Computed values

monoclinic HfZrO₄ (space group Pc), interstitial nitrogen (Nᵢ), polar orthorhombic phase, Hf and Zr in alternate (001) planes, charge 0, spin 1/2, about C1 symmetry, nucleus: Hf with 6 O at 2.06 to 2.24 Å and 1 N at 2.11 Å, 2.11 Å from the atom with the most spin; HSE06 (remark: the isotropic part lacks core polarization); ¹⁷⁷Hf HFC principal value Aii (lowest in magnitude) -0.30 MHz; principal component of A(¹⁷⁷Hf) with the second-largest magnitude 1.05 MHz; largest-magnitude principal value of the ¹⁷⁷Hf hyperfine tensor 6.66 MHz
monoclinic HfO2 (space group P21/c), F on O's site next to N on O's site, charge +1, spin 1/2, on the O site with 3 Hf at a mean 2.08 Å and the O site with 3 Hf at a mean 2.08 Å, about C1 symmetry, nucleus: Hf with 5 O at 2.06 to 2.19 Å, 1 N at 2.10 Å and 1 F at 2.17 Å, 2.1 Å from the atom with the most spin; HSE06 (remark: this charge is never the stable one; the isotropic part lacks core polarization); ¹⁷⁷Hf HFC principal value Aii (lowest in magnitude) -18.3 MHz; principal component of A(¹⁷⁷Hf) with the second-largest magnitude -26.0 MHz; largest-magnitude principal value of the ¹⁷⁷Hf hyperfine tensor -26.7 MHz